Computed values

According to r2SCAN+rVV10 shifted to the HSE06 gap, tetragonal ordered Mg0.5Cd0.5Te (I-42d) has a refractive index in the long-wavelength limit of 2.46, a high-frequency dielectric constant of 6.04, a refractive index at 589 nm of 2.68, a birefringence in the long-wavelength limit of 0.004, a double refraction for 589 nm light of 0.006 and a photon energy at which the direct absorption coefficient reaches 1 μm⁻¹ of 2.48 eV.
According to r2SCAN+U shifted to the HSE06 gap, La2MgMoO6 (P21/c) has a refractive index in the long-wavelength limit of 2.19, a high-frequency dielectric constant of 4.81, a refractive index at 589 nm of 2.25, a birefringence in the long-wavelength limit of 0.034, a double refraction for 589 nm light of 0.100 and a photon energy at which the direct absorption coefficient reaches 1 μm⁻¹ of 1.97 eV.
At the r2SCAN shifted to the HSE06 gap level, rhombohedral PbK2Te3O12 (R-3m) shows a refractive index in the long-wavelength limit of 1.87, a high-frequency dielectric constant of 3.49, a refractive index at 589 nm of 1.92, a birefringence in the long-wavelength limit of 0.003, a double refraction for 589 nm light of 0.008 and a photon energy at which the direct absorption coefficient reaches 1 μm⁻¹ of 3.27 eV.
At the r2SCAN shifted to the HSE06 gap level, tetragonal FeCuSr2O3S (P4/nmm) shows a refractive index in the long-wavelength limit of 2.23, a high-frequency dielectric constant of 4.98, a refractive index at 589 nm of 2.34, a birefringence in the long-wavelength limit of 0.088, a double refraction for 589 nm light of 0.119 and a photon energy at which the direct absorption coefficient reaches 1 μm⁻¹ of 3.09 eV.